| crystal | case | functional | pre-reaction highest occupied energy level of the slab with respect to vacuum [eV] | LUMO level of the slab before the etch step (E_vac = 0) [eV] | change in the slab's outward dipole per simulation cell on going from the unreacted surface to the saddle point [e Å] |
|---|---|---|---|---|---|
| (0001) face of beta-Si₃N₄ carrying 6.0 NH₂ and 6.0 NH groups per square nanometer | etch step (*N)2(*NH)SiH + HF(g) → (*N)2(*NH)SiF + H2(g) (HF replacing H), 1.50 nm² supercell | r²SCAN+rVV10 | -4.33 | -0.53 | -0.19 |